{"formula": "CdNa2Te2", "sg": "Ibam", "case": "(0 1 0) surface", "xc": "r2SCAN+rVV10", "valence band maximum below the vacuum level [eV]": 5.04}
{"formula": "Ga2MnCl8", "sg": "Pc", "case": "(0 1 0) surface", "xc": "r2SCAN+U+rVV10", "valence band maximum below the vacuum level [eV]": 7.82}
{"formula": "TiCs2S3", "sg": "Cmcm", "case": "(1 1 1) surface", "xc": "r2SCAN+rVV10", "valence band maximum below the vacuum level [eV]": 4.59}
{"formula": "MnO", "sg": "I-4m2", "case": "(112) surface", "xc": "r2SCAN", "valence band maximum below the vacuum level [eV]": 4.15}
{"formula": "Mn2Na2GeO5", "sg": "Pnma", "case": "(1 0 0) surface", "xc": "r2SCAN", "valence band maximum below the vacuum level [eV]": 3.88}
{"formula": "AuBa5Sb3", "sg": "P63/mcm", "case": "(0001) surface", "xc": "r2SCAN", "valence band maximum below the vacuum level [eV]": 2.84}
{"formula": "AlHg2AgSe4", "sg": "I-42m", "case": "(0 0 1) surface", "xc": "r2SCAN+rVV10", "valence band maximum below the vacuum level [eV]": 5.61}
{"formula": "tin disulfide", "sg": "P63/mmc", "case": "(0001) surface", "xc": "r2SCAN+rVV10", "valence band maximum below the vacuum level [eV]": 6.66, "measured": "SnS2 (P-3m1): ionisation energy 6.54 eV"}